When In2Sn2Te3 (R-3m) is calculated with r²SCAN+rVV10, the volume is 31.3 A^3/atom.